Simulation summary

rev-vdW-DF2 run on trigonal PbSnGe2 (P3m1) (remark: without LO-TO splitting) finished: maximum zone-center phonon frequency (no LO-TO splitting) = 202 cm-1
r²SCAN+rVV10 run on monoclinic ordered GeS1.5Se0.5 (Pm), (100) biaxial strain, ε = +2% finished: longest Ge–X distance (X = first-shell neighbor) = 2.544 Å, lattice strain perpendicular to the (100) planes = -1.496 %
HSE06 run on trigonal HgCd5Te6 (P31m) finished: reciprocal of the direction-averaged inverse hole effective mass = 0.235 mₑ
PBEsol run on orthorhombic VNbO5 (Pnma) finished: lowest zone-centre optic mode frequency (negative when imaginary) = 11.45 cm-1